{"compound": "zinc-blende gallium arsenide", "system": "V(Ga)–C(As) pair, net spin 2 μB at charge -2 and 1 μB at charge -3", "method": "HISS", "remark": "the pair isn't bound at some charges; such values missed their lab check", "emission linewidth at 0 K for electron capture by the -2 charge state [eV]": 0.18, "luminescence band width at 0 K for capture of a hole by the defect with charge -3 [eV]": 0.09}
{"compound": "bixbyite indium oxide", "system": "As(O), net spin 1 μB at charge +2 and 0 μB at charge +1", "method": "HISS", "remark": "it has rearranged away from the named sites; one charge is never the lowest (negative U); the host also self-traps holes; such values missed their lab check", "luminescence band width at 0 K for capture of a hole by the defect with charge +1 [eV]": 0.42}
{"compound": "beta-silicon nitride", "system": "V(N)–C(N) pair, on the N site with 3 Si neighbours at a mean 1.73 Å and the N site with 3 Si neighbours at a mean 1.74 Å, net spin 0 μB at charge +2 and 1 μB at charge +1, in a metastable form at charge +1", "method": "DD-r2SCAN", "remark": "one charge is never the lowest (negative U); such values missed their lab check", "emission linewidth at 0 K for electron capture by the +2 charge state [eV]": 0.64}
{"compound": "zinc-blende InP", "space_group": "F-43m", "system": "In on P's site, net spin 2 μB at charge 0 and 1 μB at charge -1", "method": "r²SCAN", "remark": "such values missed their lab check", "luminescence band width at 0 K for capture of a hole by the defect with charge -1 [eV]": 0.13}
{"compound": "monoclinic hafnium oxide", "system": "H(i)–Nb(Hf) pair, net spin 1 μB at charge +1 and 0 μB at charge 0, in a metastable form at charge +1", "method": "HSE06", "remark": "a lower electronic state was found; one vibration describes it poorly; the host also self-traps holes; such values missed their lab check", "luminescence band width at 0 K for capture of a hole by the defect with charge 0 [eV]": 0.53}
{"compound": "diamond cubic silicon", "space_group": "Fd-3m, no. 227", "system": "Si(i)–Zn(Si) pair, net spin 0 μB at charge +2 and 1 μB at charge +1", "method": "HISS", "remark": "it has rearranged away from the named sites; such values missed their lab check", "emission linewidth at 0 K for electron capture by the +2 charge state [eV]": 0.05, "luminescence band width at 0 K for capture of a hole by the defect with charge +1 [eV]": 0.05}
{"compound": "corundum (alumina)", "system": "As(Al), net spin 1 μB at charge -3 and 0 μB at charge -4, in a metastable form at charge -4", "method": "HISS", "remark": "one charge is never the lowest (negative U); an unsure charge correction; such values missed their lab check", "luminescence band width at 0 K for capture of a hole by the defect with charge -4 [eV]": 0.71}
{"compound": "wurtzite aluminum nitride", "space_group": "P63mc, no. 186", "system": "V(N)–Ge(Al) pair, net spin 1 μB at charge -1 and 0 μB at charge -2, in a metastable form at charge -1", "method": "r²SCAN", "remark": "one charge is never the lowest (negative U); such values missed their lab check", "luminescence band width at 0 K for capture of a hole by the defect with charge -2 [eV]": 0.46}
{"compound": "4H-SiC", "space_group": "P63mc", "system": "Sc on Si's site next to interstitial C, on the quasi-cubic site of Si, net spin 0 μB at charge +1 and 1 μB at charge 0", "method": "DD-r2SCAN", "remark": "such values missed their lab check", "emission linewidth at 0 K for electron capture by the +1 charge state [eV]": 0.40, "luminescence band width at 0 K for capture of a hole by the defect with charge 0 [eV]": 0.45}
{"compound": "hexagonal boron nitride", "system": "C(B), net spin 1 μB at charge 0 and 0 μB at charge -1", "method": "r²SCAN", "remark": "such values missed their lab check", "luminescence band width at 0 K for capture of a hole by the defect with charge -1 [eV]": 0.63}
{"compound": "HfZrO4 (HZO)", "space_group": "Pc, no. 7", "system": "S(O), on the O site with 2 Hf + 1 Zr neighbours at a mean 2.11 Å, net spin 1 μB at charge +1 and 0 μB at charge 0", "method": "DD-r2SCAN", "remark": "one charge is never the lowest (negative U); the host also self-traps holes; such values missed their lab check", "luminescence band width at 0 K for capture of a hole by the defect with charge 0 [eV]": 0.47}
{"compound": "cassiterite (tin dioxide)", "system": "Sc(Sn), net spin 2 μB at charge +1 and 1 μB at charge 0", "method": "HISS", "remark": "such values missed their lab check", "emission linewidth at 0 K for electron capture by the +1 charge state [eV]": 0.56}